At the r²SCAN level, InPd2Eu2 (C2/c, No. 15) shows a g(EF) of 0.65 per eV per atom. According to r²SCAN, CrCaOTe2 (C2/m, No. 12) has a g(EF) of 0.34 per eV per atom. According to r²SCAN, NiCe2S4 (P2_1/m, No. 11) has a g(EF) of 0.71 per eV per atom. According to r²SCAN, Sn3AgLa3 (C2/m, No. 12) has a g(EF) of 0.46 per eV per atom. According to r²SCAN, SnZn3La2 (Fmmm, No. 69) has a g(EF) of 0.55 per eV per atom. According to r²SCAN, ScVC2 (P63/mmc) has a g(EF) of 0.32 per eV per atom. At the r²SCAN level, Al2AgIr2MnTi2 (P-4m2, No. 115) shows a g(EF) of 0.28 per eV per atom. According to r²SCAN, Al4Ni2Sc (Pnma, No. 62) has a g(EF) of 0.39 per eV per atom.